First-principles data

Task: estimate the DD-PBE0 on HSE06 geometries result for the Ga-N pair (Ga_In–N_O) in bixbyite diindium trioxide (Ia-3, #206) (charge +3, spin 1, on the In site with 6 O at a mean 2.19 Å, about C1 symmetry, nucleus: In with 5 O at 2.08 to 2.17 Å, 2.9 Å from the atom with the most spin) (remark: the ground state is unsure; the isotropic part lacks core polarization).
Answer: ¹¹⁵In isotropic hyperfine constant -21.4 MHz and ¹¹⁵In anisotropic HF coupling A_aniso (A∥ = A_iso + 2A_aniso) 2.32 MHz

Q: What does DD-PBE0 on HSE06 geometries give for the C-vacancy pair (C_P–V_P) in zinc-blende indium monophosphide (charge +1, spin 1/2, about Cs symmetry, nucleus: In with 4 P at 2.55 to 2.58 Å, 4.1 Å from the atom with the most spin) (remark: this charge is never the stable one; the isotropic part lacks core polarization)?
A: The ¹¹⁵In isotropic hyperfine constant is 40.7 MHz and the ¹¹⁵In anisotropic HF coupling A_aniso (A∥ = A_iso + 2A_aniso) is 3.97 MHz.